Simulation summary

formula; symmetry; method; result
AuPd8Ca3; R3m; DFT (r2SCAN); "unit cell dimension a 5.357 Å; cell parameter along the c axis 26.30 Å"
ytterbium dialuminide; Fd-3m; BEEF-vdW; density of electronic states g(E) within roughly 0.4 eV on either side of the Fermi level 0.479 states/eV per atom
ordered Ta1.5Nb1.5Pt; R32; SOGGA; "reflectivity R(λ = 589 nm) 63.35 %; index of refraction at 589 nm 4.169; imaginary part of the refractive index at 589 nm 4.334; index of refraction at 193 nm 2.067; imaginary part of the refractive index at 193 nm 2.680"
Nb2Ti3C5; C2/m; DFT (PBEsol); "density of electronic states g(E) within roughly 0.2 eV on either side of the Fermi level 0.286 states/eV per atom; arithmetic mean of the Voigt and Reuss shear moduli 210.7 GPa; E_VRH 508.4 GPa; ν_VRH 0.206; polycrystalline longitudinal elastic wave velocity vl 9.557 km s⁻¹; transverse sound velocity vt of the polycrystalline aggregate 5.813 km s⁻¹"